formula & system & functional & remark & result \\
\hline
hydroxylated monoclinic HfO2(-111), with 2.3 terminal OH and 2.3 bridging OH per nm² & reaction O-H* + BH3 → O-BH2* + H2 (first ligand exchange), 1.31 nm² cell & HSE06-D3(BJ)//r²SCAN+rVV10 & - & calculated energy gap of the unreacted thin slab including surface states 5.93 eV; top of the slab's occupied states referenced to vacuum before the step -7.76 eV; energy of the slab's lowest unoccupied state relative to the vacuum level before reaction -1.83 eV \\
low quartz SiO$_{2}$(10$\bar{1}$0) with 7.6 vicinal silanols per square nanometre & etch step (*O)3Si(OH) + HF(g) + H2O(g) → (*O)2SiF(OH) + *OH + H2O(g) (HF breaking the Si-O back bond, with H2O as the proton's relay), 1.31 nm² slab model & HSE06-D3(BJ)//r²SCAN+rVV10 & not checked against measurements; a better way to the gas may need less & desorption energy E$_{des}$ of the volatile product 0.44 eV \\